Computed values

r2SCAN gives the Na interstitial (Na_i) in ferroelectric orthorhombic hafnium(IV) oxide a Bader charge on Na for defect charge state q = +1 of 0.81 e.

r2SCAN predicts that the Na interstitial (Na_i) in wurtzite beryllium monoxide (space group P6_3mc, hexagonal) (remark: this charge state isn't settled) has a Bader charge on Na for defect charge state q = -1 of 0.83 e.

r2SCAN gives Na replacing Ge (Na_Ge) in ordered Ge0.25Si0.75 (space group P-4m2, tetragonal) (atomically ordered alloy) (remark: this charge state isn't settled; may be far off, from a poor partition) a Bader charge on Na for defect charge state q = -1 of 0.79 e and a Bader charge on Na for defect charge state q = -2 of 0.79 e.

r2SCAN gives Na on In's site in bixbyite In2O3 (space group Ia-3) (on the 24d site with 6 O neighbours at a mean 2.19 Å) a Bader charge on Na for defect charge state q = 0 of 0.86 e and a Bader charge on Na for defect charge state q = -2 of 0.87 e.

r2SCAN gives Na on Ga's site in CuAu-ordered GaAlAs2 (space group P-4m2) (an ordered alloy) a Bader charge on Na for defect charge state q = -1 of 0.78 e and a Bader charge on Na for defect charge state q = -2 of 0.78 e.

r2SCAN+rVV10 predicts that the Na interstitial (Na_i) in zinc-blende indium monophosphide (space group F-43m, cubic) has a Bader charge on Na for defect charge state q = +1 of 0.79 e.

r2SCAN gives the Na interstitial (Na_i) in C-type scandium sesquioxide (remark: this charge state isn't settled) a Bader charge on Na for defect charge state q = -1 of 0.82 e.

r2SCAN predicts that Na replacing Ga (Na_Ga) in ordered Ga0.125Al0.875N (space group Cm, monoclinic) (atomically ordered alloy) has a Bader charge on Na for defect charge state q = -2 of 0.81 e.

r2SCAN predicts that the Na interstitial (Na_i) in B4C (tetraboron carbide) (space group Cm, monoclinic) has a Bader charge on Na for defect charge state q = +1 of 0.77 e.

r2SCAN+rVV10 gives Na replacing W (Na_W) in tungstenite (tungsten(IV) sulfide) (space group P6_3/mmc, hexagonal) (remark: this charge state isn't settled) a Bader charge on Na for defect charge state q = -1 of 0.81 e and a Bader charge on Na for defect charge state q = -3 of 0.81 e.

r2SCAN+rVV10 predicts that the Na interstitial (Na_i) in As2Se3 (diarsenic triselenide) (space group C2/m, monoclinic) has a Bader charge on Na for defect charge state q = +1 of 0.83 e.

r2SCAN gives interstitial Na in rutile SnO2 (space group P42/mnm) a Bader charge on Na for defect charge state q = +1 of 0.83 e.

r2SCAN predicts that the Na interstitial (Na_i) in 3C-carborundum (space group F-43m, cubic) has a Bader charge on Na for defect charge state q = +1 of 0.73 e.

r2SCAN predicts that the Na interstitial (Na_i) in cubic gallium monophosphide has a Bader charge on Na for defect charge state q = +1 of 0.79 e.

r2SCAN predicts that Na replacing Ta (Na_Ta) in B-ditantalum pentoxide (remark: this charge state isn't settled) has a Bader charge on Na for defect charge state q = +4 of 0.91 e, a Bader charge on Na for defect charge state q = 0 of 0.88 e, a Bader charge on Na for defect charge state q = -1 of 0.87 e and a Bader charge on Na for defect charge state q = -4 of 0.87 e.

r2SCAN predicts that Na replacing In (Na_In) in wurtzite indium mononitride (remark: this charge state isn't settled) has a Bader charge on Na for defect charge state q = 0 of 0.83 e and a Bader charge on Na for defect charge state q = -1 of 0.83 e.

r2SCAN gives the Na interstitial (Na_i) in ordered Hf0.5Zr0.5O2 (space group Cmmm, orthorhombic) a Bader charge on Na for defect charge state q = +1 of 0.82 e.

r2SCAN predicts that Na replacing Al (Na_Al) in ordered In0.125Al0.875N (space group Cm, monoclinic) (ordered-alloy cell, site 2a, N coordination number 4, mean interatomic distance to these N atoms 1.91 Å) has a Bader charge on Na for defect charge state q = -2 of 0.81 e.

r2SCAN predicts that Na replacing Ga (Na_Ga) in α-gallium sesquioxide has a Bader charge on Na for defect charge state q = +2 of 0.86 e and a Bader charge on Na for defect charge state q = -2 of 0.85 e.

r2SCAN predicts that Na replacing Al (Na_Al) in cubic aluminum monophosphide has a Bader charge on Na for defect charge state q = -2 of 0.78 e.

r2SCAN gives the Na interstitial (Na_i) in ordered Sc0.125Al0.875N (space group Cm, monoclinic) (atomically ordered alloy) a Bader charge on Na for defect charge state q = +1 of 0.78 e.

r2SCAN predicts that Na replacing Al (Na_Al) in Al3YN4 (space group Cm, monoclinic) (ordered-alloy cell, site 2a, N coordination number 4, mean interatomic distance to these N atoms 1.95 Å) (remark: this charge state isn't settled) has a Bader charge on Na for defect charge state q = +4 of 0.84 e and a Bader charge on Na for defect charge state q = +1 of 0.81 e.

r2SCAN+rVV10 predicts that Na replacing In (Na_In) in zinc-blende indium monoarsenide (remark: this charge state isn't settled) has a Bader charge on Na for defect charge state q = 0 of 0.80 e.

r2SCAN gives the Na interstitial (Na_i) in cuprite red copper oxide a Bader charge on Na for defect charge state q = +1 of 0.84 e and a Bader charge on Na for defect charge state q = 0 of 0.85 e.

r2SCAN gives Na replacing Ti (Na_Ti) in tetragonal lead(II) titanate a Bader charge on Na for defect charge state q = -1 of 0.87 e and a Bader charge on Na for defect charge state q = -3 of 0.86 e.